PBE run on WTa₂Si₆, (001)-oriented slab, about 13 Å thick ({0001} on the underlying hexagonal axes), with Nb for the outermost Ta finished: density of states within about 0.2 eV of the Fermi energy = 0.542 states/eV per atom
rev-vdW-DF2 run on MoSiC2 (P63mc), (11-20) surface, 7.8 Å film finished: density of states within about 0.2 eV of the Fermi energy = 0.503 states/eV per atom
PBE run on tetragonal tungsten disilicide (I4/mmm) finished: density of states within about 0.2 eV of the Fermi energy = 0.089 states/eV per atom
LDA run on rhombohedral AuPt (R3̄m) finished: density of states within about 0.2 eV of the Fermi energy = 0.611 states/eV per atom, Fermi-surface average of vF = 6.276 10⁵ m/s
r²SCAN run on orthorhombic NiPdGe₂ (Pmn2₁) finished: density of states within about 0.2 eV of the Fermi energy = 0.310 states/eV per atom
PBE+D3(BJ) run on monoclinic VHfSe₄ (P2/m), two-dimensional (2D) nanosheet, 2 layers finished: density of states within about 0.2 eV of the Fermi energy = 0.437 states/eV per atom, electron spin polarization in an energy window around EF = 75.56 %, maximum local spin moment = 1.192 μ_B
PBEsol run on ZrTiSiGe (P21/m) finished: density of states within about 0.2 eV of the Fermi energy = 0.392 states/eV per atom
PBEsol run on (100) orthorhombic ordered W₀.₅Mo₀.₅ surface (Cmmm), 7.9 Å film finished: density of states within about 0.2 eV of the Fermi energy = 1.308 states/eV per atom